Calculations on the etch step (*O)SiCl3 + Cl2(g) → *OCl + SiCl4(g) (Cl2 breaking the last Si-O back bond; once the site has reacted with 2 HCl) on α-cristobalite SiO2(101) with a surface chlorine density of 4.9 nm⁻² (periodic slab with a lateral area of 1.63 nm²) with rev-vdW-DF2//r2SCAN+rVV10 (remark: not checked against measurements) yield an adsorption energy of the pre-reaction complex (negative if exothermic) of -0.26 eV, a reaction energy ΔEr (free reactants → free products) of 1.31 eV, a final-state energy relative to the separated reactants (products still adsorbed) of 0.98 eV and an energy required to desorb the volatile reaction product of 0.33 eV.